DFT results

SCAN predicts that CsI6PtRb (F-43m) (remark: doubtful: it includes the strain energy of another functional's geometry) has an energy of mixing from Cs2PtI6 and Rb2PtI6 in the Fm-3m structure of 0.991 meV/atom.